DFT results

C5H8N2O4S (space group P21/c) was studied in r2SCAN + spin-orbit coupling, where its valence-band spin splitting Δ_v equals 0.00 meV, its linear-in-k valence-band spin-splitting parameter equals 0.00 eV Å, its spin-orbit-induced spin splitting in the conduction band equals 0.00 meV and its spin-splitting strength α in the conduction band equals 0.00 eV Å.

NiCuSbS3 (space group P212121) was studied in r2SCAN + spin-orbit coupling, where its valence-band spin splitting Δ_v equals 23 meV and its spin-orbit-induced spin splitting in the conduction band equals 12 meV.

Re3Se4Cl (space group P-1) was studied in r2SCAN + spin-orbit coupling, where its valence-band spin splitting Δ_v equals 0.00 meV, its linear-in-k valence-band spin-splitting parameter equals 0.00 eV Å, its spin-orbit-induced spin splitting in the conduction band equals 0.00 meV and its spin-splitting strength α in the conduction band equals 0.00 eV Å.

RhBaKF6 (space group F-43m) was studied in r2SCAN + spin-orbit coupling, where its valence-band spin splitting Δ_v equals 0.00 meV and its spin-orbit-induced spin splitting in the conduction band equals 0.00 meV.

Within r2SCAN + spin-orbit coupling, Rb2Sc2As2O (space group I4/mmm) is found to have a valence-band spin splitting Δ_v of 0.00 meV, a linear-in-k valence-band spin-splitting parameter of 0.00 eV Å, a spin-orbit-induced spin splitting in the conduction band of 0.00 meV and a spin-splitting strength α in the conduction band of 0.00 eV Å.

C6H4BrNO2 (space group P21/c) was studied in r2SCAN + spin-orbit coupling, where its valence-band spin splitting Δ_v equals 0.00 meV, its linear-in-k valence-band spin-splitting parameter equals 0.00 eV Å, its spin-orbit-induced spin splitting in the conduction band equals 0.00 meV and its spin-splitting strength α in the conduction band equals 0.00 eV Å.

MgI2·8H2O (space group Cmce) was studied in r2SCAN + spin-orbit coupling, where its valence-band spin splitting Δ_v equals 0.00 meV, its linear-in-k valence-band spin-splitting parameter equals 0.00 eV Å, its spin-orbit-induced spin splitting in the conduction band equals 0.00 meV and its spin-splitting strength α in the conduction band equals 0.00 eV Å.

NbRhO4 (space group I41md) was studied in r2SCAN + spin-orbit coupling, where its valence-band spin splitting Δ_v equals 0.00 meV and its spin-orbit-induced spin splitting in the conduction band equals 22 meV.

Within r2SCAN + spin-orbit coupling, InBaF5 (space group P212121) is found to have a valence-band spin splitting Δ_v of 0.00 meV and a spin-orbit-induced spin splitting in the conduction band of 0.00 meV.

VBaRbSe4 (space group P21/m) was studied in r2SCAN + spin-orbit coupling, where its valence-band spin splitting Δ_v equals 0.00 meV, its linear-in-k valence-band spin-splitting parameter equals 0.00 eV Å, its spin-orbit-induced spin splitting in the conduction band equals 0.00 meV and its spin-splitting strength α in the conduction band equals 0.00 eV Å.

Within r2SCAN + spin-orbit coupling, PaAuBr6 (space group P-1) is found to have a valence-band spin splitting Δ_v of 0.00 meV, a linear-in-k valence-band spin-splitting parameter of 0.00 eV Å, a spin-orbit-induced spin splitting in the conduction band of 0.00 meV and a spin-splitting strength α in the conduction band of 0.00 eV Å.

BaSrCaWO6 (space group F-43m) was studied in r2SCAN + spin-orbit coupling, where its valence-band spin splitting Δ_v equals 0.00 meV and its spin-orbit-induced spin splitting in the conduction band equals 0.00 meV.

C16H14Cl3N3O (space group P-1) was studied in r2SCAN + spin-orbit coupling, where its valence-band spin splitting Δ_v equals 0.00 meV, its linear-in-k valence-band spin-splitting parameter equals 0.00 eV Å, its spin-orbit-induced spin splitting in the conduction band equals 0.00 meV and its spin-splitting strength α in the conduction band equals 0.00 eV Å.

YbSrI2F2 (space group P4mm) was studied in r2SCAN + spin-orbit coupling, where its valence-band spin splitting Δ_v equals 31 meV and its spin-orbit-induced spin splitting in the conduction band equals 0.00 meV.

Within r2SCAN + spin-orbit coupling, Ti3O8S (space group P1) is found to have a valence-band spin splitting Δ_v of 3 meV and a spin-orbit-induced spin splitting in the conduction band of 0.00 meV.

Within r2SCAN + spin-orbit coupling, K2RbCsOCl2 (space group I4mm) is found to have a valence-band spin splitting Δ_v of 0.00 meV and a spin-orbit-induced spin splitting in the conduction band of 0.00 meV.